First-principles data

Calculations on a neutral Sn vacancy in La5Ag2Sn (I4/mcm) (32-atom cell) with r2SCAN+SOC yield a density of states within about 0.4 eV of the Fermi energy of 1.170 states/eV per atom.

With DFT-PBEsol, we obtain for zinc at the cobalt position (ZnCo) (4-fold site) in Co2P (dicobalt phosphide) (P-62m) (1-in-18 replacement) a density of states within about 0.4 eV of the Fermi energy of 0.885 states/eV per atom, a spin polarization P close to the Fermi level of -34.30 %, a total magnetic moment per cell of 5.867 Bohr magnetons and a max. atomic spin moment ms of 1.047 Bohr magnetons.

Calculations on RhIr3 (Fmmm) with SCAN+rVV10 yield a density of states within about 0.4 eV of the Fermi energy of 0.886 states/eV per atom.

Calculations on Au6In (R-3) with v2-sregTM yield a density of states within about 0.4 eV of the Fermi energy of 0.295 states/eV per atom.

With BEEF-vdW, we obtain for a neutral gallium-on-iridium antisite defect (GaIr) in La2Ir3Ga (R-3m) (cell size N_atoms = 24) a density of states within about 0.4 eV of the Fermi energy of 0.551 states/eV per atom.

Calculations on nickel at the copper position (NiCu) in Rh4CuAl3 (Pmmm) (1-in-4 replacement) with DFT-PBEsol yield a density of states within about 0.4 eV of the Fermi energy of 0.469 states/eV per atom.

Calculations on a neutral molybdenum self-interstitial (Mo_i) in Mo2SnSe6 (Cm) (cell size N_atoms = 27) with rVV10 (remark: doubtful: the average over energy may be far from the value at the Fermi level itself, and can even change the other way) yield a density of states within about 0.4 eV of the Fermi energy of 0.261 states/eV per atom.

Calculations on a neutral scandium monovacancy (VSc) (3-fold site) in Sc4SeS2 (R-3m) (cell size N_atoms = 28) with v2-sregTM yield a density of states within about 0.4 eV of the Fermi energy of 0.658 states/eV per atom.

Calculations on Ta5Pt3 (Cmmm) with rVV10 yield a density of states within about 0.4 eV of the Fermi energy of 0.774 states/eV per atom.

With DFT-HSE06, we obtain for Nb2Pt2Ag3Pd5 (Cm) a density of states within about 0.4 eV of the Fermi energy of 0.334 states/eV per atom and an energy of mixing ΔE_mix (reference states: NbPtPd4 and NbPtAg4, both in space group Cmmm) of -53.21 meV per atom.

Experiment gives Fe3Al (Fm-3m) an ordered moment of 1.46 μB (for Fe, Fe II site, average). With optB86b-vdW, we obtain for Fe3Al (Fm-3m) a density of states within about 0.4 eV of the Fermi energy of 1.062 states/eV per atom, a spin polarization P close to the Fermi level of -23.03 % and a max. atomic spin moment ms of 2.317 Bohr magnetons.

Calculations on V2NbGa2 (P4/mbm) with rSCAN yield a density of states within about 0.4 eV of the Fermi energy of 0.564 states/eV per atom.

With DFT-PBEsol, we obtain for Fe2Co3Ni4 (C2/m) a density of states within about 0.4 eV of the Fermi energy of 1.091 states/eV per atom, a spin polarization P close to the Fermi level of -52.58 % and a max. atomic spin moment ms of 2.620 Bohr magnetons.

Calculations on HfZrAl3 (C2) with DFT-r2SCAN yield a density of states within about 0.4 eV of the Fermi energy of 0.492 states/eV per atom.

Calculations on HfTi2Te4Se2 (C2/c) with rev-vdW-DF2 yield a density of states within about 0.4 eV of the Fermi energy of 0.477 states/eV per atom and an energy of mixing ΔE_mix (reference states: HfTi2Se6 and HfTi2Te6, both in space group P-31c) of 7.489 meV per atom.

With DFT-PBEsol, we obtain for a neutral yttrium monovacancy (VY) (site 1 of 3) in MgY3Ag4 (P4/mmm) (cell size N_atoms = 32) a density of states within about 0.4 eV of the Fermi energy of 0.725 states/eV per atom.

With DFT-HSE06, we obtain for NbW3Se5Te3 (P1) a density of states within about 0.4 eV of the Fermi energy of 0.318 states/eV per atom.

Calculations on Sc3AgAl3Ge2 (P31m) with AM05 yield a density of states within about 0.4 eV of the Fermi energy of 0.503 states/eV per atom.

With DFT-r2SCAN, we obtain for a neutral aluminum self-interstitial (Al_i) in Y2NiAl8 (P4/mmm) (cell size N_atoms = 33) a density of states within about 0.4 eV of the Fermi energy of 0.352 states/eV per atom.

With SG4, we obtain for a neutral lanthanum monovacancy (VLa) in LaPtBi (lanthanum platinum bismuthide) (P6_3mc) (cell size N_atoms = 54) a density of states within about 0.4 eV of the Fermi energy of 0.312 states/eV per atom.

With rSCAN, we obtain for MnFe2Ni2 (P4/mmm) a density of states within about 0.4 eV of the Fermi energy of 0.630 states/eV per atom, a spin polarization P close to the Fermi level of -52.62 % and a max. atomic spin moment ms of 3.661 Bohr magnetons.

Calculations on Ta2RuCo3Ni2 (Cmmm) with DFT-PBEsol yield a density of states within about 0.4 eV of the Fermi energy of 0.835 states/eV per atom, a spin polarization P close to the Fermi level of -21.60 %, a G_Hill of 132.2 GPa, an aggregate Young's modulus Y (VRH) of 339.2 GPa, a largest normal-mode wavenumber at the simulation cell's Brillouin-zone center of 283.8 cm⁻¹ and a max. atomic spin moment ms of 0.572 Bohr magnetons.

With DFT-PBEsol, we obtain for Ba3Ru2O7 (I4/mmm) a density of states within about 0.4 eV of the Fermi energy of 0.573 states/eV per atom, a spin polarization P close to the Fermi level of -4.68 % and a max. atomic spin moment ms of 0.710 Bohr magnetons.

With DFT (LDA), we obtain for Ca2Zn6Si3 (P31m) a density of states within about 0.4 eV of the Fermi energy of 0.236 states/eV per atom.

Calculations on V substituting for Ru in hcp Ru (P63/mmc) (6.25% V) with HSEsol yield a density of states within about 0.4 eV of the Fermi energy of 0.589 states/eV per atom.

Calculations on A15 Cr3Ge with AM05 yield a density of states within about 0.4 eV of the Fermi energy of 0.749 states/eV per atom.

With WC, we obtain for carbon at the nitrogen position (CN) in Sc2AlN (P6_3/mmc) (25% C doping) a density of states within about 0.4 eV of the Fermi energy of 0.597 states/eV per atom.

Calculations on Pt substituting for Pd (next to 3 Ge and 9 Pd) in Pd25Ge9 (P-3) (1 in 25) with DFT-PBEsol yield a density of states within about 0.4 eV of the Fermi energy of 0.443 states/eV per atom.

With DFT-HSE06, we obtain for iron at the cobalt position (FeCo) in CaCo2In9 (P6/mmm) (1-in-6 replacement) a density of states within about 0.4 eV of the Fermi energy of 0.241 states/eV per atom.

Calculations on a neutral nickel monovacancy (VNi) in Mg2NiAl3 (P6_3/mmc) (cell size N_atoms = 36) with r2SCAN+rVV10 yield a density of states within about 0.4 eV of the Fermi energy of 0.317 states/eV per atom.

With DFT-PBEsol, we obtain for oxygen at the carbon position (OC) in SrMo2Si2C (P4/mmm) (1-in-4 replacement) a density of states within about 0.4 eV of the Fermi energy of 0.522 states/eV per atom.

Calculations on a neutral strontium monovacancy (VSr) (site 1 of 2) in Sr3HfNb2O9 (P4/mmm) (cell size N_atoms = 30) with DFT-PBEsol yield a density of states within about 0.4 eV of the Fermi energy of 0.177 states/eV per atom.